At the HSE06 level, Au3Lu3Sb4 (space group I-43d, #220) shows a theoretical minimum direct energy gap of 1.18 eV.

At the HSEsol level, Al2MgTe4 (space group I-4, #82) shows a theoretical minimum direct energy gap of 2.87 eV, a theoretical band gap with SOC of 2.58 eV, a ρ of 4.40 g cm⁻³ and a decomposition energy (negative if stable) of -16 meV per atom.

According to HSE06, InNSZn (space group Pmn21, #31) has a theoretical minimum direct energy gap of 1.48 eV.

According to HSE06, Gd2Si2O7 (space group C2/m) has a theoretical minimum direct energy gap of 6.39 eV and a theoretical band gap with SOC of 6.28 eV.

At the HSE06 level, AsIn5P4 (space group I-4, #82) shows a theoretical minimum direct energy gap of 1.21 eV.

At the HSE06 level, AlBrCl5GaH4S2 (space group P1, #1) shows a theoretical minimum direct energy gap of 5.41 eV.

At the r²SCAN+rVV10 level, Ag2BeTe2 (space group Fdd2, #43) shows a theoretical minimum direct energy gap of 0.35 eV.

According to HSE06, TlSmW2O8 (space group C2/c) (remark: 4f levels left out) has a theoretical minimum direct energy gap of 4.41 eV and a theoretical band gap with SOC of 4.24 eV.